{"compound": "Ca2CrO4", "space_group": "Pnma", "method": "r²SCAN+U", "remark": "the magnetic order is undecided", "largest atom-resolved magnetic moment [Bohr magnetons]": 1.51, "magnetization [T]": 0.00, "energy of the lowest non-ferromagnetic order relative to the ferromagnetic state [meV per magnetic atom]": -0.4}
{"compound": "Hf3Fe2IrSb3", "space_group": "No. 44", "method": "DFT-PBE", "largest atom-resolved magnetic moment [Bohr magnetons]": 1.01, "magnetization [T]": 0.13, "absolute DOS spin polarization at EF [%]": 88, "energy of the lowest non-ferromagnetic order relative to the ferromagnetic state [meV per magnetic atom]": 23}
{"compound": "TlPaWO6", "space_group": "No. 46", "method": "DFT (r2SCAN)", "calculated band gap [eV]": 3.1}
{"compound": "NaS3", "space_group": "C2/c", "method": "DFT-PBE", "volume per atom [Å3/atom]": 29}